First-principles data

| Compound | Case | Theory | Remark | Thermodynamic charge-state transition energy (0/-1) measured from the valence band top of 4H-SiC [eV] | Thermodynamic charge-state transition energy (-1/-2) measured from the valence band top of 4H-SiC [eV] |
|---|---|---|---|---|---|
| C_i near the nitrided SiO2/4H-SiC(11-20) interface | 0.9 Å into the 4H-SiC from interface 2, bonded to 1 C + 2 Si at charge +2, bonded to 4 Si at charge -2 | HISS | one site in one model; a metastable level in HSE06; the defect moves or rebonds away from this site; not converged with the cell's size; the same calculation in HSE06 missed its lab check | 2.91 | 2.39 |